Computed values

CsInP2S7 (C2) by r²SCAN+rVV10 → electron density of states mass 2.7 m_e, effective density of conduction states at 300 K 1.1e+20 per cm³, distance to the next conduction band 0.51 eV, hole mass 1.7 m_e, hole density of states mass 2.2 m_e, effective density of valence states at 300 K 7.9e+19 per cm³
Nb6OsPt (Pm-3) by DFT-r2SCAN → volume 17.2 Å³/atom
Li4AgNp3Se8 (R-3m) by DFT-r2SCAN → band centre from the Fermi level (filled shells, Se 4p) -2.66 eV
CuCoMn4S8 (F-43m) by DFT-r2SCAN (remark: metallic, and in good metals electrons carry most of the heat) → bulk over shear modulus 2.36, longitudinal sound speed 5.54 km/s, transverse sound speed 2.88 km/s, mean sound speed 3.22 km/s, Debye temperature 371 K, minimum lattice thermal conductivity 0.94 W/(m K)
K3Ac3HfS8 (R-3m) by r²SCAN+rVV10 → electrons per atom (filled shells, S 3p) 4.8, band centre from the valence band top (filled shells, S 3p) -1.17 eV
TiPd14Ag (P4/mmm) by DFT-r2SCAN → interband ε2 (0.5 eV) 98, interband ε2 (0.75 eV) 79, interband ε2 (1 eV) 59, interband ε2 (1.25 eV) 47, interband ε2 (1.5 eV) 36, interband ε2 (2 eV) 24
La2Mg2Rh4B (I4/mmm) by DFT-r2SCAN → unscreened plasma energy of free electrons 3.68 eV, least unscreened plasma energy over polarisations 3.51 eV, lowest plasmon 12.59 eV, sunlight absorbed by an opaque piece 46 %, daylight through a 10 nm film 25 %, width of hyperbolic range 0.00 eV
Mn2Pd3Au4 (C2/m) by DFT-r2SCAN → volume 16.0 Å³/atom
Y4GeAs2S (P2/m) by DFT-r2SCAN → volume 24.1 Å³/atom
Al2V2O7 (C2/c) by r²SCAN+U → electron density of states mass 11 m_e, effective density of conduction states at 300 K 8.6e+20 per cm³, distance to the next conduction band of its spin 0.00 eV, distance to the conduction bottom of the other spin 0.95 eV, hole mass 4.2 m_e, hole density of states mass 2.6 m_e
Ti2Sn (Cmcm), 119Sn Mössbauer spectroscopy by DFT-r2SCAN → isomer shift against CaSnO3 or SnO2 (Sn) 1.65 mm/s, quadrupole splitting (Sn) 0.36 mm/s, field gradient Vzz (Sn) -3.86 ×10²¹ V/m², field gradient's asymmetry (Sn) 0.90
C10H8Cl4N2Re (Pc) by r²SCAN+rVV10 → nearest neighbours (H–C) 1.08 Å, nearest neighbours (N–C) 1.34 Å, nearest neighbours (N–Re) 2.12 Å, nearest neighbours (Re–Cl) 2.33 Å
NbRh2 (Cmmm) by DFT-r2SCAN → states at the Fermi level 0.57 per eV per atom
Ti2Pt4Cu3 (C2/m) by DFT-r2SCAN → wavelength (dip in reflectance) 490 nm, reflectance (dip in reflectance) 53 %
CaNi6B4 (P-3m1) by DFT-r2SCAN → nearest neighbours (B–B) 1.76 Å, nearest neighbours (Ni–B) 2.01 Å, nearest neighbours (Ca–Ni) 3.04 Å
C10H9CdNO8 (P-1) by r²SCAN+rVV10 → volume 9.7 Å³/atom
chromium uranate (Pbcn) by r²SCAN+U shifted to the HSE06 gap → refractive index at 589 nm (along a) 2.33, refractive index at 589 nm (along b) 2.39, refractive index at 589 nm (along c) 2.28
FeAl2Se4 (I-4) by r²SCAN shifted to the HSE06 gap → refractive index at long wavelengths 2.20, electronic permittivity 4.85, refractive index at 589 nm 2.28, birefringence at long wavelengths 0.009, birefringence at 589 nm 0.010, Abbe number 20
Sr3Si2As4 (C2/c) by r²SCAN+rVV10 shifted to the HSE06 gap → refractive index at 589 nm (nearly perpendicular to the bc plane) 3.42, refractive index at 589 nm (at 3° from c) 3.60, refractive index at 589 nm (along b) 3.80
triplite-type Cd2(PO4)F by DFT-r2SCAN → volume 13.2 Å³/atom
MnAsO2 (P-1) by r²SCAN+U → plasma frequency 5.02 eV, rms Fermi velocity 6.48 ×10⁵ m/s, resistivity times mean free path 14.9 ×10⁻¹⁶ Ω m², lowest plasma frequency 1.95 eV, highest plasma frequency 6.14 eV, resistivity times mean free path along best axis 9.83 ×10⁻¹⁶ Ω m²
Y6N5F (C2/m) by DFT-r2SCAN → elastic constant (C46) 7.9 GPa
KInZrBr6 (P-31c) by r²SCAN+rVV10 → quadrupole coupling size (In) 40.9 MHz, highest NQR line (In) 6.82 MHz, field gradient Vzz (Zr) 0.32 ×10²¹ V/m², field gradient's asymmetry (Zr) 0.00, quadrupole coupling size (Zr) 1.36 MHz, highest NQR line (Zr) 0.407 MHz
Zr5Mn4Fe (P4/mmm) by DFT-r2SCAN → formation energy -0.01 eV/atom